Ba3 Ga2 Ge2 (space group Immm) (biaxially strained by +2.4% in the (001) plane, cell otherwise fixed) was studied in DFT (r2SCAN) (remark: doubtful), where its energy relative to the unstrained cell equals 9.352 meV/atom.

Within DFT (PBEsol), Ga2 Mn1 O8 Sb1 (space group Cmmm) (under 5 GPa) is found to have a density of states within about 0.4 eV of the Fermi level of 0.241 states/eV per atom, a spin polarisation near the Fermi level of 75.55 % and a largest spin moment on one atom of 1.922 μB.